Crystal	Symmetry	System	Theory	Remark	Result
a-SiO2 after densification	-	one H2O molecule, at one cell's limiting aperture, a ring window of 7 Si and 7 O atoms, centered 2.16 Å from the closest atom of the undeformed glass, nearest contact H–O 1.87 Å	transition-state theory on r2SCAN+rVV10	not checked against measurements; the glass is a bond-switching model; may hold only below about 10^5 Pa; a lower path may be missing; uncertain by an order of magnitude or more; a real film may be far more permeable	log10 P at 25 °C for that cell (dilute-gas permeability P in mol/(m·s·Pa)) -28.1
reaction Al(CH3)* → Al* + CH3* on Al-terminated θ-CuAl2(001)	-	-	harmonic transition-state theory on optB88-vdW//rev-vdW-DF2	the same calculation in rev-vdW-DF2 missed its lab check on barriers	log10 of the forward rate coefficient in s⁻¹ at 200 °C 8.6; log10 of the forward rate coefficient in s⁻¹ at 300 °C 9.1; log10 of the forward rate coefficient in s⁻¹ at 400 °C 9.5; log10(k_rev/s⁻¹) at 300 °C, per site at unit coverages 7.5
aqueous conversion of [Fe(C3H4N2)(OH)(H2O)4]⁺ (octahedral, quintet, ligand bound by 1 ring N, protonated at ring N) to [Fe(C3H4N2)(OH)(H2O)3]⁺ (trigonal bipyramidal, quintet, ligand bound by 1 ring N, protonated at ring N)	-	balanced by liquid water; ligand, in any protonation state: imidazole	PBE0-D3(BJ)/SMD//B3LYP-D4 with no outer waters	not checked against measurements	standard ΔG at 25 °C -11.3 kJ mol⁻¹
anatase TiO2 with 1 B for Ti and 1 interstitial H in 8 formula units	-	lowest arrangement found, stress-free, space group P1, the ideal anatase cell's axes a ≤ b	LDA	not checked against measurements	unit cell parameter a 3.734 Å; unit cell parameter b 3.740 Å; c-axis lattice constant 9.451 Å; V/Z 32.97 Å^3; maximum deviation from 90° of the angles between lattice vectors 1.6 °
CH3F(ads) → CH3(ads) + F(ads) on CoAl(110) with mixed Al/Co termination	-	-	harmonic transition-state theory on rev-vdW-DF2	this method missed its lab check on barriers	log10 of the forward rate coefficient in s⁻¹ at 200 °C 5.0; log10 of the forward rate coefficient in s⁻¹ at 300 °C 6.5; log10 of the forward rate coefficient in s⁻¹ at 400 °C 7.5; log10(k_rev/s⁻¹) at 300 °C, per site at unit coverages -6.6; log10 of the reaction probability per gas-surface collision at 300 °C -6.1
Al3Ta	I4/mmm	interstitial C, D022 structure	LAK + defect scattering theory	not checked against measurements; only the initial slope, as a whole at.% may add far less; may not be converged with the cell's size; spin-orbit coupling would change it	direction-averaged residual resistivity per atomic percent in the dilute limit 74.5 μΩ cm per at.%
amorphous indium gallium oxide with an atomic In:Ga ratio of 3:1	-	O atom (bonded to 3 In and 1 Ga; 2.89 Å from the defect) at an O vacancy holding one H (charge +1; as H on metal; the missing O was bonded to 2 In and 2 Ga; nearest metals Ga at 2.0 Å, In at 2.1 Å, Ga at 2.3 Å, In at 2.7 Å and Ga at 3.3 Å)	HSE06 on r2SCAN geometries	such values missed their lab check; a learned potential made the glass	C_Q(¹⁷O) -4.41 MHz
nickel adatom on free-standing single-layer 1T-HfS2	-	-	dielectric-dependent range-separated hybrid r2SCAN	such values missed their lab check	(+/2+) thermodynamic transition level above the valence band edge 0.60 eV; (+/2+) thermodynamic transition level below the conduction band edge 2.46 eV; absolute (+2/+1) transition level (vacuum level = 0) -6.90 eV; (0/+) thermodynamic transition level above the valence band edge 1.48 eV; (0/+) thermodynamic transition level below the conduction band edge 1.58 eV; absolute (+1/0) transition level (vacuum level = 0) -6.02 eV
Al3Ru2	I4/mmm, no. 139	native ruthenium interstitial (Ru_i)	PBEsol + transition-state theory with r2SCAN vibrations	the same calculation in r2SCAN missed its lab check on diffusion in compounds; a lower path may exist; uses lower magnetic states in which it wasn't relaxed	log10 D_d ∥ c (defect diffusivity in cm²/s, T = 300 °C) -5.1
gas-phase ion-pair formation e⁻ + SiH2(NHtBu) → SiH2⁻ + NHtBu⁺ (rearranged) + e⁻	-	-	PBE0-D3(BJ)//ωB97X-D3(BJ)	not checked against measurements	thermochemical threshold at 0 K 7.04 eV
product complex of the gas-phase protolysis Pt(MeCp)(CH3)3 + HCOOH → Pt(HCOO)(CH3)3 + MeCpH	-	singlet; MeCpH: 1-methylcyclopentadiene	ωB97X-D3(BJ)	-	scissile Pt–C bond distance 2.54 Å; platinum-carbon bond order from Mayer analysis for the bond that the reaction breaks 0.45; scissile H–O bond distance 4.07 Å; hydrogen-oxygen bond order from Mayer analysis for the bond that the reaction breaks 0.00; Pt–O separation for the bond created by the reaction 2.24 Å; Pt–O Mayer BO (bond made in the reaction) 0.59
gas-phase dissociative electron attachment e⁻ + MoO2Cl(OEt) → MoO2Cl⁻ + OEt	-	-	r2SCAN-D4//ωB97X-D3(BJ)	not checked against measurements; a ground state's spin is unsure; a structure keeps a stray imaginary mode	thermochemical threshold at 0 K 1.86 eV
wurtzite GaN doped with 25% Sc on the cation sites	-	(0001) film, -1% biaxial strain, one Ga36Sc12N48 SQS, lowest-barrier unconstrained switching path found, 48 f.u.	PBEsol	not checked against measurements	polarization reversal barrier 94.7 meV per formula unit
a-Al2O3 with a surface OH coverage of 7.2 per nm²	-	reaction Ru(tmm)(CO)3 → Ru(tmm)(CO)2* + CO (Ru(tmm)(CO)3 = tricarbonyl(trimethylenemethane)ruthenium) at a full inhibitor layer of butylphosphonic acid (bound by BuPO3H2 + OH* → PC4H10O3* + H2O; 5.4 per nm²), less one molecule per cell,, 1.11 nm² surface unit cell, gas-phase pressure of 10 Pa	transition-state theory on HSE06-D3(BJ)//r2SCAN+rVV10	not checked against measurements; a structure isn't fully relaxed; from a constrained structure, not a true saddle; one patch of a glass that a learned potential made; other bonds change too; the final products' energy is unknown; the reference layer relaxed to a lower form; the slab has a lower form; with estimated vibrations	lg(r_net / s⁻¹) per site, competing pathways excluded, T = 150 °C -72.0; lg(r_net / s⁻¹) per site, competing pathways excluded, T = 250 °C -58.3; lg(r_net / s⁻¹) per site, competing pathways excluded, T = 350 °C -49.0
gas-phase dissociative electron attachment e⁻ + SiMe2F2 → SiMeF2 + CH3⁻	-	-	B2GP-PLYP-D3(BJ)//ωB97X-D3(BJ)	not checked against measurements	thermochemical threshold at 0 K 4.14 eV
reaction H2* + Br* → HBr* + H* on Si-terminated C54-TiSi2(111)	-	-	r2SCAN+rVV10//rev-vdW-DF2	the same calculation in rev-vdW-DF2 missed its lab check; DFT didn't follow the whole path	energy barrier measured from the isolated adsorbed reactants 0.96 eV
hydroxylated m-ZrO2(-111) with 4.5 bridging OH/nm²	-	reaction O-[C4H12NSi]* + Ru(EtCp)2 → O-Ru(EtCp)* + [C4H12NSi]EtCp* (Ru(EtCp)2 = bis(ethylcyclopentadienyl)ruthenium) at a full inhibitor layer of bis(dimethylamino)dimethylsilane (bound by SiMe2(NMe2)2 + H* → SiC4H12N* + C2H7N; 2.3 per nm²), less one molecule per cell,, 1.33 nm² surface unit cell, gas-phase pressure of 10 Pa	transition-state theory on rev-vdW-DF2//r2SCAN+rVV10	not checked against measurements; from a constrained structure, not a true saddle; with estimated vibrations	log10[k(250 °C)/s⁻¹] for the adsorbed precursor state reacting -51.1
peroxide O-O dimer (self-trapped holes, defect charge +2) in amorphous In-Ga-O (1:2 In:Ga)	-	-	HSE06 (relaxed in HSE06)	a learned potential made the glass; not checked against measurements, and a related check on crystals missed	standard deviation over sites at the top of the valence band of the effective correlation energy U 0.23 eV
perovskite-structured PbTiO3	-	epitaxial (001) film, -2% in-plane biaxial strain, P4mm symmetry	r2SCAN+rVV10	not checked against measurements	strain-induced energy change ΔE from the zero-stress state 4.0 meV per formula unit; ½(σ_11 + σ_22) in the film plane (positive when tensile) 1.4 GPa
Mo (molybdenum)	Im-3m, no. 229	suspended (110)-oriented film, 1.78 nm in thickness,, 8 monolayers, 300 K, transport along [1-1-1]	PBEsol + non-self-consistent spin-orbit coupling on rescaled r2SCAN geometries	not checked against measurements	ballistic conductance per unit width 31.3 G₀/nm; Sharvin conductance per unit area 1.37 ×10¹⁵ S/m²; (G_bal/A)/(G_bal/A)_bulk 1.07; σ/σ_bulk in the constant relaxation time approximation with τ = τ_bulk 0.896
uncovered (0001) face of ruthenium	-	C atom (bonded to 3 H and C) of intact adsorbed acetylacetone (enol), adsorption density 0.99 nm⁻²	PBEsol ΔSCF on r2SCAN+rVV10 geometries	not checked against measurements	core-level C 1s binding-energy shift (relative to C bonded to 3 H and C in gaseous Hacac, 1.49 Å from its heavy neighbour, after adding the adsorbate-free surface's work function) -1.29 eV
dissociation of adsorbed SiClF3 into SiClF2* and F* on Si-terminated t-MoSi2(112) (tetragonal)	-	-	optB88-vdW//rev-vdW-DF2	the same calculation in rev-vdW-DF2 missed its lab check; only an estimate, as no saddle converged	forward barrier E_a,fwd, referenced to the adsorbed reactant 0.73 eV; apparent activation barrier, referenced to the gas-phase reactant 0.37 eV
charge-compensated Ca-doped tetragonal Hf0.5Zr0.5O2 (P42/nmc) with Ca on 6.25% of cation sites and vacancies on 3.12% of O sites	-	in-plane lattice fixed to the polar phase's (111) plane at 0% biaxial strain, most stable orientation of this phase, one Hf15Zr15Ca2O62 special quasirandom structure	r2SCAN+rVV10	the tetragonal cell is distorted, and is tetragonal only on average	Bader charge of Ca (average) 1.60 e; Bader charge of Hf (average) 2.73 e; Bader charge of Zr (average) 2.69 e; Bader charge of O (average) -1.36 e
free pair of neutral iron and bismuth atoms	-	minimum-energy electronic state among those found	scalar-relativistic r2SCAN	-	HOMO level at 0.8 Å separation -5.35 eV; HOMO level at 0.9 Å separation -4.88 eV; HOMO level at 1 Å separation -5.28 eV; HOMO level at 1.1 Å separation -5.56 eV; HOMO level at 1.2 Å separation -5.09 eV; HOMO level at 1.3 Å separation -4.12 eV